{"formula": "LaB6", "sg": "Pm-3m", "xc": "r²SCAN", "phonon-limited resistivity at 300 K [μΩ cm]": 7.1, "expt.": "resistivity = 15 μΩ cm (300 K)"}
{"formula": "trigonal Sn2As2Te5", "sg": "P-3m1", "xc": "r2SCAN with spin–orbit coupling", "remark": "The undoped crystal's own electrons and holes change the coefficient by 10 μV/K or more up to 10¹⁹ per cm³ at 300 K, up to 10²⁰ at 600 K and up to 10²⁰ at 900 K, and the second set's often at heavier doping and lower temperature too. Those values hang on the gap, and on giving electrons and holes the same relaxation time. r2SCAN usually makes a gap too narrow. HSE06 gives these bands a gap of 0.13 eV", "undoped carriers of each sign (300 K) [per cm³]": 3.5e+18, "undoped carriers of each sign (600 K) [per cm³]": 2.7e+19, "undoped carriers of each sign (900 K) [per cm³]": 7.7e+19}